Simulation summary

HSE06 predicts that Pt2CuAl (100) [I4/mmm] (8.0 Å film) has a work function of 4.83 eV.
PBEsol gives Ti6CN2O3 (100) [C2/m] (19.1 Å film) a work function of 2.39 eV.
HISS gives the (11-20) surface of CaYCu2Ge2 [P-3m1] (8.4 Å film) a work function of 4.09 eV.
HSE06 gives Sc3AsTe2 (010) [C2/c] (6.0 Å film) a work function of 3.41 eV.
r2SCAN predicts that the (010) surface of RuAgO4 [P-1] (14.4 Å film) has a work function of 5.61 eV.
HSE06 predicts that the (001) surface of Fe2Ir [Cmcm] (8.0 Å film) (remark: not the ground state; doubtful) has a work function of 4.76 eV.
PBEsol predicts that Al5Se8 (001) [F-43m] (15.6 Å film) has a work function of 5.70 eV.
HSE06 gives Ti2NbMoC4 (11-20) [R-3m] (7.7 Å film) a work function of 3.88 eV.
HISS gives YNb2O6 (010) [C2/m] (3.8 Å film) a work function of 3.79 eV.
PBEsol gives the (100) surface of Ca2CuO3 [Immm] (9.7 Å film) a work function of 3.04 eV.
vdW-DF-cx predicts that BaMgAg (100) [P4/nmm] (11.7 Å film) has a work function of 2.92 eV.
r2SCAN predicts that Zr2Sn (001) [Pnma] (4.6 Å film) has a work function of 4.23 eV.
HSE06 gives Sc2CoAl4Ge2 (100) [I4/mmm] (8.0 Å film) a work function of 4.23 eV.
r2SCAN+D3(BJ) predicts that AgSn (101) [I4/m] (8.9 Å film) has a work function of 4.32 eV.
HSE06 gives a (110)-oriented film of Ru3Ir2NiAl2 (about 8 Å thick (on the ordered crystal's own axes), with Ga for the outermost Al) a work function of 5.08 eV.
r2SCAN+SOC predicts that AuAl (100) [Pnma] (15.5 Å film) has a work function of 4.38 eV.
HSEsol gives a (001)-oriented film of Au5Ag6Ga (about 12 Å thick ({110} on the underlying tetragonal axes), with In for the outermost Ag) (remark: doubtful) a work function of 4.29 eV.
r2SCAN gives Ti5In2Bi (100) [I4/mmm] (6.3 Å film) a work function of 4.12 eV.
SOGGA gives YPt2In (010) [P21/m] (6.5 Å film) a work function of 3.99 eV.
HSE12 gives the (100) surface of MnCo4Ni4 [I4/mmm] (3.7 Å film) a work function of 3.99 eV.
SOGGA gives W2MoCo3 (110) [Pmm2] (4.3 Å film) a work function of 4.75 eV.
HISS predicts that WMoGe2Si2 (010) [Amm2] (6.9 Å film) has a work function of 4.45 eV.
GAM predicts that IrGa2 (10-10) [P-62m] (12.3 Å film) has a work function of 4.51 eV.
r2SCAN predicts that V2Al3 (001) [P4132] (11.6 Å film) has a work function of 4.24 eV.
HSEsol predicts that MgScAu2 (11-20) [P63/mmc] (11.3 Å film) has a work function of 3.96 eV.
HSE06 predicts that VW3CN3 (11-20) [P3m1] (7.1 Å film) has a work function of 4.86 eV.
optB88-vdW predicts that a nanosheet of HfTaSe2Te2 [P2/m] (3 layers) has a work function of 4.75 eV.
r2SCAN+SOC gives Nb2Se (100) [C2/m] (6.9 Å film) a work function of 3.81 eV.
vdW-DF2 gives PdNi2 (10-10) [P-3m1] (6.7 Å film) a work function of 5.28 eV.
HSE06 predicts that the (101) surface of NbNi4Al5 [P4/mmm] (8.4 Å film) has a work function of 4.28 eV.
r2SCAN gives Zr2Sb (100) [I4/mmm] (8.2 Å film) a work function of 3.70 eV.
HSE06 gives a (10-11)-oriented film of aluminium (Al) (about 11 Å thick, with In for the outermost Al) a work function of 3.95 eV.